Computed values

| Crystal | Space group | System | Method | Result |
|---|---|---|---|---|
| SrCa3Zn2 | P4mm | (110) surface, 10.5 Å film | PET-MAD-S 1.6 (machine-learned potential) | specific surface energy 0.56 J/m2 |
| (110) La$_4$CaTe$_5$ surface | I4/mmm, tetragonal | 12.7 Å film | r²SCAN | DOS within ~0.2 eV of E$_F$ 0.577 states/eV per atom |